Computed values

alpha-Al2O3 (R-3c), C on O's site next to interstitial Cu, charge +1, spin 1, about C1 symmetry, nucleus: Al with 5 O at 1.84 to 2.04 Å and 1 C at 2.02 Å, 2.02 Å from the atom with the most spin by DD-PBE0 on HSE06 geometries (remark: the isotropic part lacks core polarization) → isotropic hyperfine parameter a for ²⁷Al 14.0 MHz, ²⁷Al anisotropic hyperfine constant b (A∥ = a + 2b) 2.62 MHz